- interstitial F in amorphous In-Ga oxide (In:Ga = 1:1), mean over sites, Fermi level at the conduction band minimum, against ½F2: DFT-r2SCAN (remark: a learned potential made the glass; not checked against measurements) energy required to form the defect in charge state -1 -3.06 eV
- hydrogen interstitial close to the amorphous ZrO$_{2}$/amorphous Al$_{2}$O$_{3}$ interface, 2.8 Å into the amorphous ZrO2 from interface 1, bonded to 1 O at charge +1, bonded to 2 Zr at charge -1, Fermi level at the VBM of amorphous ZrO2, against H2 molecules: DFT-HSE06 (remark: one site in one model; its depth differs with its charge; not checked against measurements) formation energy of the +1 charge state -3.49 eV